Simulation summary

Formula	System	Theory	Al-P Wiberg bond order (bond to the leaving group)	Intrinsic atomic orbital (IAO) charge on the Al center [e]	q_IAO(leaving P) [e]
TS4 for the aqueous cleavage of the Al-P bond in the Al(OH)2(H2O)-PH2 cluster model of AlP by H3PO4	3 further explicit waters, etchant at 1 mol/L, a path on which the metal first binds the new group; at this point: Al-P breaks	ωB97M-V/SMD//B3LYP-D4	0.26	1.42	0.15